Mg3Al2Se6 [R3], substitutional Zn impurity at the Mg site, 1 in 9 / r²SCAN / theoretical largest gap near E_F: 2.726 eV / theoretical highest occupied to lowest unoccupied eigenvalue gap: 2.726 eV
γ-K2CO3, neutral O vacancy (site 3 of 3), 24-atom cell / HSE / theoretical largest gap near E_F: 4.064 eV / theoretical highest occupied to lowest unoccupied eigenvalue gap: 4.064 eV
BaSrCu2S2F2 [P4mm], neutral S vacancy (site 2 of 2), 32-atom cell / HSE / theoretical largest gap near E_F: 2.437 eV / theoretical highest occupied to lowest unoccupied eigenvalue gap: 2.437 eV
TiGeO4 [P21212], neutral O vacancy (next to 2 Ge and 1 Ti), 24-atom cell / HSE / theoretical largest gap near E_F: 2.671 eV / theoretical highest occupied to lowest unoccupied eigenvalue gap: 2.671 eV
rhombohedral CsPbF3, neutral Pb vacancy, 30-atom cell / HSE / theoretical largest gap near E_F: 3.197 eV / theoretical highest occupied to lowest unoccupied eigenvalue gap: 1.554 eV
rhombohedral Bi2Se3 [R-3m] / HSE06+D3(BJ) / theoretical largest gap near E_F: 0.586 eV / theoretical highest occupied to lowest unoccupied eigenvalue gap: 0.586 eV [measured: band gap 0.28 eV (tetradymite type)]
Cs2PbCl6 [P-3], neutral O at an interstitial site, 27-atom cell / GW (G₀W₀@r2SCAN) / theoretical largest gap near E_F: 3.038 eV / theoretical highest occupied to lowest unoccupied eigenvalue gap: 2.451 eV
bridgmanite (MgSiO3) [Pnma], Cr substituting for Mg, 1 in 8 / r²SCAN / theoretical largest gap near E_F: 2.213 eV / theoretical highest occupied to lowest unoccupied eigenvalue gap: 1.456 eV [measured: undoped MgSiO3 (enstatite, Pbca): band gap 8.8 eV (300 K, normal-incidence specular reflectance)]
La3YO6 [R-3], Pb substituting for Y (site 1 of 2), 1 in 4 / r²SCAN / theoretical largest gap near E_F: 2.112 eV / theoretical highest occupied to lowest unoccupied eigenvalue gap: 0.452 eV
ScIn4AlN6 [C2] / r2SCAN0 / theoretical largest gap near E_F: 2.968 eV / theoretical highest occupied to lowest unoccupied eigenvalue gap: 2.968 eV
LiNbO3 [Pm] / HSE / theoretical largest gap near E_F: 3.361 eV / theoretical highest occupied to lowest unoccupied eigenvalue gap: 3.361 eV [measured: LiNbO3 (R3c): band gap 4.0 eV (approximate)]
CaCoF5 [C2/c] / r2SCAN+rVV10 (remark: not the ground state) / theoretical largest gap near E_F: 1.266 eV / theoretical highest occupied to lowest unoccupied eigenvalue gap: 1.266 eV